Computed values

| crystal | symmetry | system | functional | lowest q = 0 optical phonon frequency ν_opt (minus sign if imaginary) [cm^-1] |
|---|---|---|---|---|
| EuGe2-type BaSi2 | - | - | PET-OMat-S (machine-learned potential) | 134.7 |
| EuGeN2 | P3m1, No. 156 | - | PET-OMat-S (machine-learned potential) | 94.61 |
| BaHfZn2 | P4/mmm | +2% uniaxial strain along [110] | r2SCAN | 61.62 |
| magnesium mercury sulfide MgHg2S3 | P3m1, No. 156 | - | PBEsol | 24.06 |